Calculated properties

MnZnPI (Cm), +1.5% biaxial strain in the (010) plane by PBE => longest P–neighbour distance in the first coordination sphere 2.422 Å, ε_zz (z normal to the (010) plane) -0.873 %
Sc2InAlO6 (P-6m2) by SevenNet-l3i5+D3(BJ) (machine-learned potential) => bulk elastic modulus 175 GPa